Zr3Pd2Al in #123, (101) surface, 11.7 Å film / DFT-r2SCAN / work function: 3.82 eV
MnRh5Cu2 in #139, (100) surface, 3.8 Å film / DFT-r2SCAN (remark: doubtful) / work function: 4.62 eV
Sr3Au2In7 in #12, (100) surface, 15.0 Å film / BEEF-vdW / work function: 3.65 eV
VPd in P4/mmm, (110) surface, 7.5 Å film / PBEsol+SOC / work function: 4.44 eV
Mn3Al2B2 in #65, (100) surface, 4.3 Å film / mTASK (remark: doubtful) / work function: 3.85 eV
TaW3Mo8 in #71, (001) surface, 9.4 Å film / WC / work function: 3.61 eV
Bi3Te4 in R-3m, sheet, 1 layer / v2-sregTM / work function: 4.35 eV
HfZr3Nb, slab cut parallel to the (010) plane, about 14 Å thick (on the ordered crystal's own axes), with Sc for the outermost Zr / DFT-HSE06 / work function: 3.73 eV
Mg2AuAg in #225, (110) surface, 11.5 Å film / DFT-r2SCAN / work function: 4.08 eV
LaYS2 in #166, (11-20) surface, 3.9 Å film / DFT-PBEsol / work function: 2.57 eV
Mg2TiAu3 in #123, (110) surface, 8.9 Å film / DFT-PBEsol / work function: 4.11 eV
Co2Pd2Ni5, slab cut parallel to the (100) plane, about 10 Å thick (on the ordered crystal's own axes), with Fe for the outermost Co / DFT-r2SCAN / work function: 4.17 eV
Ti5Fe4Ga in #123, (101) surface, 8.6 Å film / DFT-r2SCAN / work function: 3.84 eV
NbV5 in #164, (10-10) surface, 7.4 Å film / SOGGA / work function: 3.93 eV
Zr4NbC4, slab cut parallel to the (001) plane, about 9 Å thick (on the ordered crystal's own axes), with B for the outermost C / DFT-PBEsol / work function: 4.41 eV
MgNi4Ga3 in #166, (10-10) surface, 3.6 Å film / DFT-HSE06 / work function: 3.83 eV
ScGe2 in #63, (100) surface, 5.8 Å film / HISS / work function: 4.07 eV
ThPo2Br2 in C2/m, (001) surface, 13.5 Å film / DFT-r2SCAN / work function: 4.99 eV
CaV2Ga4 in #139, (101) surface, 8.1 Å film / r2SCAN+SOC / work function: 4.67 eV
ZrAu2Al in #225, (110) surface, 4.6 Å film / DFT-HSE06 / work function: 4.17 eV
HfTi2O in #65, (100) surface, 6.9 Å film / r2SCAN+D3(BJ) / work function: 4.04 eV
WMo10 in #12, (100) surface, 9.5 Å film / r2SCAN+SOC / work function: 4.31 eV
Pt, (111) surface, 9.0 Å film / TM / work function: 5.70 eV [expt.: work function 5.9 eV ((111) face, clean surface)]
Ti4Fe in I4/m, (100) surface, 14.1 Å film / DFT-r2SCAN / work function: 3.76 eV
Ti5C4O in #71, (001) surface, 22.8 Å film / DFT-PBEsol / work function: 3.59 eV
Hf4RhCu in #123, (101) surface, 12.2 Å film / BEEF-vdW / work function: 3.40 eV
Ti2MoGa2 in P4/mbm, (101) surface, 12.1 Å film / DFT-r2SCAN / work function: 3.98 eV
Ir2ZnAl in Fm-3m, (110) surface, 10.6 Å film / optB88-vdW / work function: 4.94 eV
MgScNi in P-62m, (10-10) surface, 12.1 Å film / r2SCAN+rVV10 / work function: 3.49 eV
ScTi3 in Pmmn, (001) surface, 5.2 Å film / HISS / work function: 3.18 eV
Zr2Co3Si4 in #64, (110) surface, 7.2 Å film / DFT-PBEsol / work function: 4.42 eV
Sr2Pt2Al3 in #12, (100) surface, 4.9 Å film / r2SCAN+SOC (remark: doubtful) / work function: 2.30 eV